First-principles data

1. isolated neutral Mg–W atom pair, lowest electronic state found, relative to the separate atoms: scalar-relativistic MP2 (remark: not checked against measurements; lacks spin-orbit coupling, which matters here) pair potential V(r) at r = 1.6 Å 11.01 eV, pair potential V(r) at r = 1.8 Å 5.369 eV, pair potential V(r) at r = 2 Å 2.253 eV, pair potential V(r) at r = 2.2 Å 0.521 eV, pair potential V(r) at r = 2.4 Å -0.286 eV, pair potential V(r) at r = 2.6 Å -0.575 eV
2. antipolar orthorhombic Pbca HfO₂ with a scandium cation fraction of 6.25% and a compensating oxygen-vacancy concentration of 1.56% of O sites, stress-free, one quasi-random Hf30Sc2O63 cell: r2SCAN+rVV10 (remark: not checked against measurements) total energy difference with respect to the polar Pca2_1 polymorph -15.7 meV per formula unit